Calculated properties

When HfCp(NMe2)3 adsorbed on bare amorphous InGaZnO4 (molecular adsorption, coverage 0.86 nm⁻²) is calculated with r2SCAN+rVV10 (remark: one small patch, and a learned potential made the glass), the minimum Hf-O distance between adsorbate Hf and surface O is 2.09 Å, the minimum N-Zn distance between adsorbate N and surface Zn is 2.06 Å, the minimum N-Ga distance between adsorbate N and surface Ga is 1.99 Å, the largest change in Hf-N bond length on adsorption is 0.309 Å, the largest change in Hf-C bond length on adsorption is -0.048 Å and the largest change in C-N bond length on adsorption is 0.034 Å.

When Hf(OiPr)4 adsorbed on amorphous SiO2 with 2.1 OSiMe3 and 2.1 OH per nm² (molecular adsorption, coverage 0.69 nm⁻²) is calculated with r2SCAN+rVV10 (remark: one small patch, and a learned potential made the glass; the surface is metastable, as it has a lower form; at best metastable, as a reacted form is lower in r2SCAN+rVV10), the minimum Hf-O distance between adsorbate Hf and surface O is 2.47 Å, the shortest O-H···O hydrogen bond length, from surface H to acceptor O is 1.82 Å, the largest change in Hf-O bond length on adsorption is 0.081 Å, the largest change in C-O bond length on adsorption is 0.020 Å and the largest Δr(C–C) upon adsorption is -0.011 Å.

We ran r2SCAN+rVV10 on Hf(OMe)4 adsorbed on amorphous Si2N2O with 1.7 NH2, 3.4 OH and 3.4 NH per nm² (molecular adsorption, coverage 0.85 nm⁻²) (remark: one small patch, and a learned potential made the glass; the surface is metastable, as it has a lower form) and found that its minimum Hf-O distance between adsorbate Hf and surface O is 2.24 Å, its shortest O-H···O hydrogen bond length, from surface H to acceptor O is 1.67 Å, its largest change in Hf-O bond length on adsorption is 0.133 Å and its largest change in C-O bond length on adsorption is 0.036 Å.

We ran r2SCAN+rVV10 on HfBr4 on Si(100)(2×1) with a single OH and a single H on each dimer, the OH groups aligned on one side of the row (molecular adsorption, coverage 0.85 nm⁻²) and found that its minimum Hf-O distance between adsorbate Hf and surface O is 2.24 Å, its smallest H-acceptor separation among surface-donated O-H···Br hydrogen bonds is 2.63 Å and its largest change in Br-Hf bond length on adsorption is 0.065 Å.

When Hf(NEtMe)4 adsorbed on amorphous Al2O3 with 7.2 OH per nm² (molecular adsorption, coverage 0.45 nm⁻²) is calculated with r2SCAN+rVV10 (remark: one small patch, and a learned potential made the glass; the surface is metastable, as it has a lower form; at best metastable, as a reacted form is lower in r2SCAN+rVV10), the minimum Hf-O distance between adsorbate Hf and surface O is 2.57 Å, the minimum N-Al distance between adsorbate N and surface Al is 1.97 Å, the smallest H-acceptor separation among surface-donated O-H···N hydrogen bonds is 2.11 Å, the largest change in Hf-N bond length on adsorption is 0.233 Å and the largest change in C-N bond length on adsorption is 0.044 Å.

We ran vdW-DF2 on HfCp2Cl2 adsorbed on W(110), with half a layer of O in threefold hollows (2×1) (molecular adsorption, coverage 0.88 nm⁻²) and found that its minimum Hf-O distance between adsorbate Hf and surface O is 2.28 Å.

We ran rev-vdW-DF2 on HfI4 on Ir(111) with one fcc-hollow O per four surface Ir atoms in a (2×2) arrangement (molecular adsorption, coverage 0.98 nm⁻²) (remark: partly dissociated, with a bond stretched by over 18%; at best metastable, as a reacted form is lower in r2SCAN+rVV10; a bond of the surface opens) and found that its minimum Hf-O distance between adsorbate Hf and surface O is 1.87 Å.

When HfCp2Cl2 adsorbed on Mo(110), with half a layer of O in threefold hollows (2×1) (coverage 0.89 per nm², intact) is calculated with rev-vdW-DF2, the minimum Hf-O distance between adsorbate Hf and surface O is 2.17 Å.

When HfCp(NMe2)3 adsorbed on bare β-Ga2O3(010) (molecular adsorption, coverage 0.73 nm⁻²) is calculated with r2SCAN+rVV10 (remark: partly dissociated, with a bond stretched by over 18%; the surface is metastable, as it has a lower form; a bond of the surface opens), the minimum Hf-O distance between adsorbate Hf and surface O is 2.09 Å, the minimum N-Ga distance between adsorbate N and surface Ga is 1.96 Å, the largest change in Hf-N bond length on adsorption is 0.509 Å, the largest change in Hf-C bond length on adsorption is 0.108 Å and the largest change in C-N bond length on adsorption is 0.057 Å.

When Hf(NEtMe)4 adsorbed on Ru(0001), with a quarter layer of O in hcp hollows (2×2) (molecular adsorption, coverage 0.57 nm⁻²) is calculated with vdW-DF2, the minimum Hf-O distance between adsorbate Hf and surface O is 2.17 Å.

When Hf(OMe)4 adsorbed on bare RuO2(110) (molecular adsorption, coverage 0.85 nm⁻²) is calculated with rev-vdW-DF2, the minimum Hf-O distance between adsorbate Hf and surface O is 2.24 Å.

When HfCl4 on AlN(0001) where each top Al atom carries either OH (three in four) or H2O (one in four) (molecular adsorption, coverage 1.00 nm⁻²) is calculated with r2SCAN+rVV10 (remark: the slab has an unscreened polarization field; the surface is metastable, as it has a lower form; at best metastable, as a reacted form is lower in r2SCAN+rVV10; a bond of the surface opens), the minimum Hf-O distance between adsorbate Hf and surface O is 2.17 Å, the smallest H-acceptor separation among surface-donated O-H···Cl hydrogen bonds is 1.96 Å and the largest change in Hf-Cl bond length on adsorption is 0.349 Å.

When HfCl4 adsorbed on GaN(0001), with OH on three in four of the top Ga atoms and H2O on the rest (coverage 0.95 per nm², intact) is calculated with r2SCAN+rVV10 (remark: the slab has an unscreened polarization field; the surface is metastable, as it has a lower form; a bond of the surface opens), the minimum Hf-O distance between adsorbate Hf and surface O is 2.19 Å, the smallest H-acceptor separation among surface-donated O-H···Cl hydrogen bonds is 1.94 Å and the largest change in Hf-Cl bond length on adsorption is 0.342 Å.

We ran r2SCAN+rVV10 on Hf(MeCp)2Me(OMe) adsorbed on hydroxylated monoclinic ZrO2(-111), with 4.5 bridging OH per nm² (coverage 0.75 per nm², intact) and found that its minimum Hf-O distance between adsorbate Hf and surface O is 2.26 Å, its minimum O-Zr distance between adsorbate O and surface Zr is 2.24 Å, its largest change in Hf-O bond length on adsorption is 0.285 Å, its largest change in Hf-C bond length on adsorption is 0.131 Å and its largest change in C-O bond length on adsorption is 0.029 Å.

We ran r2SCAN+rVV10 on Hf(OMe)4 adsorbed on TiN(111), with a full layer of O in the places of the next N (coverage 1.08 per nm², intact) (remark: an idealized termination; at best metastable, as a reacted form is lower in r2SCAN+rVV10; a bond of the surface opens) and found that its minimum Hf-O distance between adsorbate Hf and surface O is 2.32 Å, its minimum O-Ti distance between adsorbate O and surface Ti is 1.87 Å, its largest change in Hf-O bond length on adsorption is 0.308 Å and its largest change in C-O bond length on adsorption is 0.043 Å.

We ran r2SCAN+rVV10 on Hf(OMe)4 adsorbed on 4H-SiC(0001), with one OH on each top Si atom (molecular adsorption, coverage 1.02 nm⁻²) (remark: an idealized termination) and found that its minimum Hf-O distance between adsorbate Hf and surface O is 2.39 Å, its shortest O-H···O hydrogen bond length, from surface H to acceptor O is 1.56 Å, its largest change in Hf-O bond length on adsorption is 0.127 Å and its largest change in C-O bond length on adsorption is 0.026 Å.

When HfCl4 adsorbed on GaAs(110) with one OH on each top Ga and one H on each top As (molecular adsorption, coverage 0.74 nm⁻²) is calculated with r2SCAN+rVV10 (remark: the surface is metastable, as it has a lower form; at best metastable, as a reacted form is lower in r2SCAN+rVV10), the minimum Hf-O distance between adsorbate Hf and surface O is 2.22 Å and the largest change in Hf-Cl bond length on adsorption is 0.187 Å.

When Hf(NMe2)4 adsorbed on hydroxylated wurtzite ZnO(0001), with 5.6 bridging OH per nm² (molecular adsorption, coverage 0.92 nm⁻²) is calculated with r2SCAN+rVV10 (remark: the slab has an unscreened polarization field; a bond of the surface opens), the minimum Hf-O distance between adsorbate Hf and surface O is 2.21 Å, the minimum N-Zn distance between adsorbate N and surface Zn is 2.07 Å, the largest change in Hf-N bond length on adsorption is 0.213 Å, the largest change in C-N bond length on adsorption is 0.025 Å and the largest change in C-H bond length on adsorption is -0.012 Å.

We ran r2SCAN+rVV10 on HfCp(NMe2)3 adsorbed on hydroxylated hexagonal La2O3(0001), with 10.0 OH per nm² (molecular adsorption, coverage 0.83 nm⁻²) (remark: one of several forms of this termination; the surface is metastable, as it has a lower form) and found that its minimum Hf-O distance between adsorbate Hf and surface O is 2.33 Å, its smallest H-acceptor separation among surface-donated O-H···N hydrogen bonds is 1.86 Å, its largest change in Hf-N bond length on adsorption is 0.095 Å, its largest change in Hf-C bond length on adsorption is 0.082 Å and its largest change in C-N bond length on adsorption is -0.011 Å.

We ran r2SCAN+rVV10 on HfCl4 adsorbate on a clean TiO2(101) substrate (anatase phase) (molecular adsorption, coverage 0.86 nm⁻²) and found that its minimum Hf-O distance between adsorbate Hf and surface O is 2.07 Å, its minimum Cl-Ti distance between adsorbate Cl and surface Ti is 2.48 Å and its largest change in Hf-Cl bond length on adsorption is 0.265 Å.

When HfCp(NMe2)3 adsorbed on bare monoclinic WO3(001) (coverage 0.92 per nm², intact) is calculated with r2SCAN+rVV10 (remark: the gap nearly closes, so it's sensitive to the cell and method), the minimum Hf-O distance between adsorbate Hf and surface O is 2.16 Å, the largest change in Hf-N bond length on adsorption is 0.115 Å, the largest change in Hf-C bond length on adsorption is -0.054 Å and the largest change in C-N bond length on adsorption is -0.011 Å.